Simulation summary

[PET-OMat-S (machine-learned potential)] SnSSe (R3m): isotropic shear modulus μ (Hill approximation) = 23.83 GPa, VRH-averaged elastic modulus E = 58.20 GPa, elastic constant C11 = 68.91 GPa, elastic constant C12 = 19.01 GPa, elastic constant C13 = 15.01 GPa, elastic constant C33 = 77.24 GPa
[PBEsol] Cd2V2O7 (Fd-3m): isotropic shear modulus μ (Hill approximation) = 90.34 GPa, VRH-averaged elastic modulus E = 233.7 GPa, elastic constant C11 = 298.3 GPa, elastic constant C12 = 133.8 GPa, elastic constant C44 = 96.19 GPa